According to r2SCAN with spin–orbit coupling, C6H21BN3P [Cc, monoclinic] has a valence-band spin-splitting energy of 1 meV and a CB spin splitting of 0.00 meV.
According to r2SCAN with spin–orbit coupling, C5H11O6P [P-1] has a valence-band spin-splitting energy of 0.00 meV, a VB spin-splitting coefficient α of 0.00 eV Å, a CB spin splitting of 0.00 meV and a spin-splitting coefficient αCB of 0.00 eV Å.
According to r2SCAN with spin–orbit coupling, Rb4BiH [Cmcm] has a valence-band spin-splitting energy of 0.00 meV, a VB spin-splitting coefficient α of 0.00 eV Å, a CB spin splitting of 0.00 meV and a spin-splitting coefficient αCB of 0.00 eV Å.
At the r2SCAN with spin–orbit coupling level, Cl4NaOTa [C2, monoclinic] shows a valence-band spin-splitting energy of 1 meV and a CB spin splitting of 0.00 meV.
At the r2SCAN with spin–orbit coupling level, LaSCl [P21/c] shows a valence-band spin-splitting energy of 0.00 meV, a VB spin-splitting coefficient α of 0.00 eV Å, a CB spin splitting of 0.00 meV and a spin-splitting coefficient αCB of 0.00 eV Å.
At the r2SCAN with spin–orbit coupling level, Ba3GeO5 [R3m, rhombohedral] shows a valence-band spin-splitting energy of 1 meV and a CB spin splitting of 0.00 meV.
At the r2SCAN with spin–orbit coupling level, Br6CdRbTl [P312, trigonal] shows a valence-band spin-splitting energy of 0.00 meV and a CB spin splitting of 0.00 meV.
According to r2SCAN with spin–orbit coupling, Fr2O6P2Ra [R-3m, rhombohedral] has a valence-band spin-splitting energy of 0.00 meV, a VB spin-splitting coefficient α of 0.00 eV Å, a CB spin splitting of 0.00 meV and a spin-splitting coefficient αCB of 0.00 eV Å.
At the r2SCAN with spin–orbit coupling level, Fr2NaAcF6 [Fm-3m] shows a valence-band spin-splitting energy of 0.00 meV, a VB spin-splitting coefficient α of 0.00 eV Å, a CB spin splitting of 0.00 meV and a spin-splitting coefficient αCB of 0.00 eV Å.
According to r2SCAN with spin–orbit coupling, BaSe4SnSr [Ama2, orthorhombic] has a valence-band spin-splitting energy of 0.00 meV and a CB spin splitting of 0.00 meV.
According to r2SCAN with spin–orbit coupling, CsKCa2As2 [P4mm] has a valence-band spin-splitting energy of 6 meV, a VB spin-splitting coefficient α of 0.11 eV Å and a CB spin splitting of 0.00 meV.
At the r2SCAN with spin–orbit coupling level, HHgPSi [P3m1, trigonal] shows a valence-band spin-splitting energy of 0.00 meV, a CB spin splitting of 0.00 meV and a spin-splitting coefficient αCB of 0.10 eV Å.
At the r2SCAN with spin–orbit coupling level, F4INa [I4/mcm, tetragonal] shows a valence-band spin-splitting energy of 0.00 meV, a VB spin-splitting coefficient α of 0.00 eV Å, a spin-orbit split-off energy of the conduction band of 0.48 eV, a CB spin splitting of 0.00 meV and a spin-splitting coefficient αCB of 0.00 eV Å.
According to r2SCAN with spin–orbit coupling, BrRb3S [Pnma, orthorhombic] has a valence-band spin-splitting energy of 0.00 meV, a VB spin-splitting coefficient α of 0.00 eV Å, a CB spin splitting of 0.00 meV and a spin-splitting coefficient αCB of 0.00 eV Å.
According to r2SCAN with spin–orbit coupling, FrHSe [I4/m, tetragonal] has a valence-band spin-splitting energy of 0.00 meV, a VB spin-splitting coefficient α of 0.00 eV Å, a CB spin splitting of 0.00 meV and a spin-splitting coefficient αCB of 0.00 eV Å.
According to r2SCAN with spin–orbit coupling, FrS4Tl [P1, triclinic] has a valence-band spin-splitting energy of 43 meV and a CB spin splitting of 230 meV.
According to r2SCAN with spin–orbit coupling, ZnCO3 [Pnma] has a valence-band spin-splitting energy of 0.00 meV, a VB spin-splitting coefficient α of 0.00 eV Å, a CB spin splitting of 0.00 meV and a spin-splitting coefficient αCB of 0.00 eV Å.
According to r2SCAN with spin–orbit coupling, O4SeZn [Pnma, orthorhombic] has a valence-band spin-splitting energy of 0.00 meV, a VB spin-splitting coefficient α of 0.00 eV Å, a CB spin splitting of 0.00 meV and a spin-splitting coefficient αCB of 0.00 eV Å.
At the r2SCAN with spin–orbit coupling level, Cl3CsZn [C2/m, monoclinic] shows a valence-band spin-splitting energy of 0.00 meV, a VB spin-splitting coefficient α of 0.00 eV Å, a CB spin splitting of 0.00 meV and a spin-splitting coefficient αCB of 0.00 eV Å.
According to r2SCAN with spin–orbit coupling, Br8In3PbTl3 [R-3m, rhombohedral] has a valence-band spin-splitting energy of 0.00 meV, a VB spin-splitting coefficient α of 0.00 eV Å, a CB spin splitting of 0.00 meV and a spin-splitting coefficient αCB of 0.00 eV Å.
According to r2SCAN with spin–orbit coupling, Bi2Se4Sr [Cmcm, orthorhombic] has a valence-band spin-splitting energy of 0.00 meV, a VB spin-splitting coefficient α of 0.00 eV Å, a CB spin splitting of 0.00 meV and a spin-splitting coefficient αCB of 0.00 eV Å.
According to r2SCAN with spin–orbit coupling, CdFNbO3 [P21/m, monoclinic] has a valence-band spin-splitting energy of 0.00 meV, a VB spin-splitting coefficient α of 0.00 eV Å, a CB spin splitting of 0.00 meV and a spin-splitting coefficient αCB of 0.00 eV Å.
At the r2SCAN with spin–orbit coupling level, Br2FrI [R-3m, rhombohedral] shows a valence-band spin-splitting energy of 0.00 meV, a VB spin-splitting coefficient α of 0.00 eV Å, a CB spin splitting of 0.00 meV and a spin-splitting coefficient αCB of 0.00 eV Å.
At the r2SCAN with spin–orbit coupling level, Br6KMgY [P-31c, trigonal] shows a valence-band spin-splitting energy of 0.00 meV, a VB spin-splitting coefficient α of 0.00 eV Å, a CB spin splitting of 0.00 meV and a spin-splitting coefficient αCB of 0.00 eV Å.